| compound | space group | theory | result |
|---|---|---|---|
| Nb₃Al₂ | P4/mbm | r²SCAN | Bader volume averaged over Nb sites 18.6 Å^3; Bader volume averaged over Al sites 14.1 Å^3 |
| Tl₂ZnFeF₆ | Immm | r2SCAN+U | Bader volume averaged over Tl sites 24.4 Å^3; Bader volume averaged over Zn sites 8.5 Å^3; Bader volume averaged over Fe sites 9.4 Å^3; Bader volume averaged over F sites 12.8 Å^3 |
| CaNiRhSi2 | I-4m2 | r²SCAN | Bader volume averaged over Ca sites 12.5 Å^3; Bader volume averaged over Ni sites 14.3 Å^3; Bader volume averaged over Rh sites 20.4 Å^3; Bader volume averaged over Si sites 16.0 Å^3 |
| BaNiZn₁₁ | C2/m | r²SCAN | Bader volume averaged over Ba sites 24.0 Å^3; Bader volume averaged over Ni sites 14.4 Å^3; Bader volume averaged over Zn sites 15.6 Å^3 |
| TaMnGe | P6̄2m | r²SCAN | Bader volume averaged over Ta sites 15.4 Å^3; Bader volume averaged over Mn sites 12.0 Å^3; Bader volume averaged over Ge sites 17.5 Å^3 |
| C₂₄H₃₂Cl₄N₈O₂Pt | P1̄ | r2SCAN+rVV10 | Bader volume averaged over N sites 13.7 Å^3; Bader volume averaged over H sites 5.9 Å^3; Bader volume averaged over Pt sites 13.7 Å^3; Bader volume averaged over C sites 9.8 Å^3; Bader volume averaged over O sites 12.0 Å^3; Bader volume averaged over Cl sites 30.5 Å^3 |
| CuAu₈Ga₂ | C2/m | r²SCAN | Bader volume averaged over Cu sites 11.4 Å^3; Bader volume averaged over Au sites 20.0 Å^3; Bader volume averaged over Ga sites 13.6 Å^3 |
| Zr₂CS | R3m | r²SCAN | Bader volume averaged over Zr sites 13.0 Å^3; Bader volume averaged over C sites 14.8 Å^3; Bader volume averaged over S sites 21.1 Å^3 |
| Pb2TiVO6 | I4mm | r2SCAN+U | Bader volume averaged over Pb sites 20.3 Å^3; Bader volume averaged over Ti sites 7.6 Å^3; Bader volume averaged over V sites 7.6 Å^3; Bader volume averaged over O sites 13.2 Å^3 |
| Ca₆RuTe₂ | P6̄2m | r2SCAN+rVV10 | Bader volume averaged over Ca sites 16.9 Å^3; Bader volume averaged over Ru sites 62.0 Å^3; Bader volume averaged over Te sites 50.8 Å^3 |
| LuPa₂O₆ | Immm | r²SCAN | Bader volume averaged over Lu sites 11.6 Å^3; Bader volume averaged over Pa sites 15.5 Å^3; Bader volume averaged over O sites 12.3 Å^3 |
| NpAl₄ | Imma | r²SCAN | Bader volume averaged over Np sites 23.2 Å^3; Bader volume averaged over Al sites 17.9 Å^3 |
| Na₈VAs₄ | Fd3̄m | r²SCAN | Bader volume averaged over Na sites 11.2 Å^3; Bader volume averaged over V sites 12.7 Å^3; Bader volume averaged over As sites 53.5 Å^3 |
| RbLiPbCl₆ | P312 | r2SCAN+rVV10 | Bader volume averaged over Rb sites 28.7 Å^3; Bader volume averaged over Li sites 3.6 Å^3; Bader volume averaged over Pb sites 16.5 Å^3; Bader volume averaged over Cl sites 33.5 Å^3 |
| Ho5Re2O12 | C2/m | r²SCAN | Bader volume averaged over Ho sites 13.1 Å^3; Bader volume averaged over Re sites 10.2 Å^3; Bader volume averaged over O sites 13.2 Å^3 |
| Pb₂YInS₅ | Cmc2₁ | r2SCAN+rVV10 | Bader volume averaged over Pb sites 24.4 Å^3; Bader volume averaged over Y sites 14.4 Å^3; Bader volume averaged over In sites 17.2 Å^3; Bader volume averaged over S sites 27.9 Å^3 |
| Mg₅PtAg₄ | P4/mmm | r²SCAN | Bader volume averaged over Mg sites 6.0 Å^3; Bader volume averaged over Pt sites 29.3 Å^3; Bader volume averaged over Ag sites 29.0 Å^3 |
| Na₂ZnGe | Cmcm | r²SCAN | Bader volume averaged over Na sites 10.9 Å^3; Bader volume averaged over Zn sites 26.5 Å^3; Bader volume averaged over Ge sites 43.4 Å^3 |
| C7H11NOS | P-1 | r2SCAN+rVV10 | Bader volume averaged over C sites 7.7 Å^3; Bader volume averaged over H sites 5.8 Å^3; Bader volume averaged over O sites 17.4 Å^3; Bader volume averaged over N sites 12.7 Å^3; Bader volume averaged over S sites 27.1 Å^3 |
| CaMg₁₄Sb | Amm2 | r²SCAN | Bader volume averaged over Ca sites 15.5 Å^3; Bader volume averaged over Mg sites 21.6 Å^3; Bader volume averaged over Sb sites 50.2 Å^3 |
| Cu2Au3Zn4 | C2/m | r²SCAN | Bader volume averaged over Cu sites 12.2 Å^3; Bader volume averaged over Au sites 19.5 Å^3; Bader volume averaged over Zn sites 12.0 Å^3 |
| La2ScRhO6 | P21/c | r²SCAN | Bader volume averaged over La sites 17.8 Å^3; Bader volume averaged over Sc sites 8.0 Å^3; Bader volume averaged over Rh sites 11.5 Å^3; Bader volume averaged over O sites 12.2 Å^3 |
| AgPdRhF₆ | P4₂nm | r²SCAN | Bader volume averaged over Ag sites 17.9 Å^3; Bader volume averaged over Pd sites 16.0 Å^3; Bader volume averaged over Rh sites 12.4 Å^3; Bader volume averaged over F sites 13.5 Å^3 |
| SbNSe | P21/c | r2SCAN+rVV10 | Bader volume averaged over Sb sites 31.4 Å^3; Bader volume averaged over N sites 18.7 Å^3; Bader volume averaged over Se sites 36.4 Å^3 |
| BaSO₃ | Pm | r²SCAN | Bader volume averaged over Ba sites 24.3 Å^3; Bader volume averaged over S sites 12.0 Å^3; Bader volume averaged over O sites 15.7 Å^3 |
| Ti3Ag | P4/nmm | r²SCAN | Bader volume averaged over Ti sites 16.4 Å^3; Bader volume averaged over Ag sites 19.6 Å^3 |
| AgTi4S8 | F-43m | r²SCAN | Bader volume averaged over Ag sites 20.1 Å^3; Bader volume averaged over Ti sites 9.1 Å^3; Bader volume averaged over S sites 25.4 Å^3 |
| NaRaBO₃ | C2/m | r²SCAN | Bader volume averaged over Na sites 8.3 Å^3; Bader volume averaged over Ra sites 26.4 Å^3; Bader volume averaged over B sites 1.6 Å^3; Bader volume averaged over O sites 16.4 Å^3 |
| Cu₂AuAlS₄ | I4̄2m | r²SCAN | Bader volume averaged over Cu sites 13.1 Å^3; Bader volume averaged over Au sites 22.9 Å^3; Bader volume averaged over Al sites 5.3 Å^3; Bader volume averaged over S sites 24.5 Å^3 |
| Sr₂Mg₁₂Sn₇ | P3̄ | r²SCAN | Bader volume averaged over Sr sites 22.2 Å^3; Bader volume averaged over Mg sites 8.3 Å^3; Bader volume averaged over Sn sites 56.8 Å^3 |
| Rb₃Ca₂SnCl₉ | P3̄m1 | r2SCAN+rVV10 | Bader volume averaged over Rb sites 32.6 Å^3; Bader volume averaged over Ca sites 12.4 Å^3; Bader volume averaged over Sn sites 20.5 Å^3; Bader volume averaged over Cl sites 36.2 Å^3 |
| InTe | P63/mmc | r2SCAN+rVV10 | Bader volume averaged over In sites 22.9 Å^3; Bader volume averaged over Te sites 37.0 Å^3 |